## ZrTi4Te10 (space group P-3m1)
r2SCAN meta-GGA results
density of electronic states g(E) within roughly 0.4 eV on either side of the Fermi level: 0.450 states/eV per atom

## trigonal Cu4In3Sn3 (space group P3m1)
r2SCAN meta-GGA results
mass density: 7.871 g/cm3
mean nearest-neighbour distance: 2.616 Å
a-axis length: 4.298 Å
unit-cell parameter c: 12.59 Å
mean bond length between the Cu site and its 8 nearest neighbours: 2.706 Å

## rhombohedral Ca2MgRhO6 (space group R-3), biaxially strained by -1.2% in the (0001) plane
PET-OMat-S (machine-learned potential) results
remark: not the ground state
average volume per atom: 11.6 A^3/atom

## cubic Co7Cu (space group Fm-3m), lattice fixed to that of Pd7Cu
DFT (PBEsol) results
calculated Eg: 0.00 eV

## hexagonal Y3CuAg2Sn3 (space group P-62m)
PET-MAD-S 1.6 (machine-learned potential) results
average volume per atom: 22.6 A^3/atom

## orthorhombic RbLaAs (space group Imm2)
DFT-LDA results
density of electronic states g(E) within roughly 0.2 eV on either side of the Fermi level: 0.720 states/eV per atom

## tetragonal HgPbS2 (space group P-4m2)
HSE06 hybrid DFT results
calculated Eg: 1.21 eV

## rhombohedral Ca4NiS6 (space group R-3c)
SCAN+rVV10 results
average volume per atom: 20.7 A^3/atom